compound, case, theory, remark, result
surface step MoCl5* + H* → MoCl4* + HCl* on an Mo(321) slab carrying 10.8 preadsorbed H atoms per nm², 1.11 nm² of surface per periodic cell, harmonic transition-state theory on rev-vdW-DF2, "this method missed its lab check on clean surfaces' barriers; it may split as it lands; the barrier may be far too high, as the path may not begin at the reactant's lowest pose; the layer rearranges into a higher form than its reference, and a lower one may exist; the path's real top is probably higher; only an estimate, as no saddle converged; may be too fast, as any rise to the separated fragments isn't counted", "log10 of the forward rate coefficient in s⁻¹ per surface site at 200 °C, for unit coverages of the reactants -6.5; log10 of the forward rate coefficient in s⁻¹ per surface site at 300 °C, for unit coverages of the reactants -2.5; log10 of the forward rate coefficient in s⁻¹ per surface site at 400 °C, for unit coverages of the reactants 0.3"
reaction Ru(dmpd)2* → Ru(dmpd)* + dmpd* on Ru(10-15) precovered with 5.9 O per nm², "1.69 nm² cell, dmpd: 2,4-dimethylpentadienyl", harmonic transition-state theory on rev-vdW-DF2, "this method missed its lab check on clean surfaces' barriers; the layer rearranges into a higher form than its reference, and a lower one may exist; the search may have missed a lower arrangement of the layer; only an estimate, as no saddle converged; may be too fast, as any rise to the separated fragments isn't counted; DFT didn't follow the whole path", "log10(k1/s⁻¹), forward step, T = 200 °C 7.1; log10(k1/s⁻¹), forward step, T = 300 °C 8.4; log10(k1/s⁻¹), forward step, T = 400 °C 9.3; log10 of the reactive sticking coefficient at 300 °C, neglecting site blocking by the layer 0.0"
"CO loss from adsorbed Rh(hfac)(CO)2, Rh(hfac)(CO)2* → Rh(hfac)(CO)* + CO*, on Rh(111) at an Zn precoverage of 15.9 nm⁻²", "1.57 nm² cell, hfac: hexafluoroacetylacetonate", harmonic transition-state theory on r²SCAN+rVV10//rev-vdW-DF2, "the same calculation in rev-vdW-DF2 missed its lab check on clean surfaces' barriers; the barrier may be too high, as the path starts above the reactants' lowest state; the slab's lower magnetic state isn't used; may be too fast, as any rise to the separated fragments isn't counted", "log10(k1/s⁻¹), forward step, T = 200 °C 2.6; log10(k1/s⁻¹), forward step, T = 300 °C 4.7; log10(k1/s⁻¹), forward step, T = 400 °C 6.2; log10 of the reaction probability per gas-surface collision at 300 °C -0.5"
surface step IrCl(CO)3* + Si* → Ir(CO)3* + SiCl* on an Ir(111) slab carrying 7.8 preadsorbed Si atoms per nm², 1.03 nm² of surface per periodic cell, harmonic transition-state theory on rev-vdW-DF2, "this method missed its lab check on clean surfaces' barriers; a bond is so stretched that an adsorbate may be little more than its pieces; it may split as it lands; the barrier may be far too high, as the path may not begin at the reactant's lowest pose; only an estimate, as no saddle converged; may be too fast, as any rise to the separated fragments isn't counted", "log10 of the forward rate coefficient in s⁻¹ per surface site at 200 °C, for unit coverages of the reactants 3.8; log10 of the forward rate coefficient in s⁻¹ per surface site at 300 °C, for unit coverages of the reactants 5.3; log10 of the forward rate coefficient in s⁻¹ per surface site at 400 °C, for unit coverages of the reactants 6.4"